| Crystal | Method | Remark | log10 of an upper limit on the reaction probability per collision at 100 °C in the high-pressure limit | log10 of an upper limit on the reaction probability per collision at 200 °C in the high-pressure limit | log10 of an upper limit on the reaction probability per collision at 300 °C in the high-pressure limit | log10 of an upper limit on the reaction probability per collision at 400 °C in the high-pressure limit |
|---|---|---|---|---|---|---|
| the gas-phase ligand exchange AlHF2 + BH3 → AlH2F + BH2F | collision-limit rate theory on ωB97M-V//ωB97X-D3(BJ) | not checked against measurements; no saddle was found, and the real rate may be far lower; the pair may be trapped as a complex | -4.4 | -3.4 | -2.7 | -2.3 |
| reaction in which gaseous YCl3 and Al(N(CH3)2)3 swap ligands to produce gaseous Y(N(CH3)2)Cl2 and Al(N(CH3)2)2Cl | collision-limit rate theory on ωB97M-V//ωB97X-D3(BJ) | not checked against measurements; no saddle was found, and the real rate may be far lower; the pair may be trapped as a complex | -2.5 | -1.7 | -1.2 | -0.9 |
| gas-phase ligand-exchange reaction BH(CH3)2 + AlH3 → BH2CH3 + AlH2(CH3) | collision-limit rate theory on ωB97M-V//ωB97X-D3(BJ) | not checked against measurements; no saddle was found, and the real rate may be far lower; the pair may be trapped as a complex | -0.6 | -0.4 | -0.2 | -0.2 |
| gas-phase proton-transfer reaction Sc(NH2)2Cl + NH3 → Sc(NH2)3 + HCl | collision-limit rate theory on ωB97M-V//ωB97X-D3(BJ) | this method missed its lab check on rates; no saddle was found, and the real rate may be far lower; the pair may be trapped as a complex | -17.5 | -13.9 | -11.5 | -9.8 |
| gas-phase ligand-exchange reaction Ta(CH3O)5 + Al(CH3)3 → Ta(CH3O)4(CH3) + Al(CH3O)(CH3)2 | collision-limit rate theory on ωB97M-V//ωB97X-D3(BJ) | not checked against measurements; no saddle was found, and the real rate may be far lower; the pair may be trapped as a complex | -0.1 | -0.1 | -0.1 | -0.1 |
| gas-phase ligand-exchange reaction TiH2F2 + AlH3 → TiH3F + AlH2F | collision-limit rate theory on ωB97M-V//ωB97X-D3(BJ) | not checked against measurements; no saddle was found, and the real rate may be far lower; the pair may be trapped as a complex | -5.5 | -4.3 | -3.4 | -2.9 |
| RhCl3 + CH3CH(CH3)OH → Rh(CH3CH(CH3)O)Cl2 + HCl (protonolysis, gas phase) | collision-limit rate theory on ωB97M-V//ωB97X-D3(BJ) | this method missed its lab check on rates; no saddle was found, and the real rate may be far lower; a ground state's spin is unsure | -3.0 | -2.8 | -2.6 | -2.5 |
| gas-phase ligand-exchange reaction HfH2I2 + BH3 → HfH3I + BH2I | collision-limit rate theory on ωB97M-V//ωB97X-D3(BJ) | not checked against measurements; no saddle was found, and the real rate may be far lower; one step's saddle wasn't found in DFT; the pair may be trapped as a complex | -17.3 | -13.5 | -11.1 | -9.3 |
| the gas-phase protolysis Hf(NH2)2I2 + NH3 → Hf(NH2)3I + HI | collision-limit rate theory on ωB97M-V//ωB97X-D3(BJ) | this method missed its lab check on rates; no saddle was found, and the real rate may be far lower; a second search found a slower path, over a saddle | -10.7 | -8.5 | -7.0 | -5.9 |